When Si vacancy in SrSiO3 [Pm-3m] (in the growth that favours it most) is calculated with r²SCAN with HSE06 band edges, the formation energy (charge -4, Fermi level at VBM) is 10.53 eV.

When Cl on O's site in Sr2CaO3 [P-3m1] (site 2d at 1/3 2/3 0.85, in the growth that favours it most) is calculated with r²SCAN with HSE06 band edges, the formation energy (charge +1, Fermi level at VBM) is -2.44 eV and the formation energy (charge 0, Fermi level at VBM) is 2.41 eV.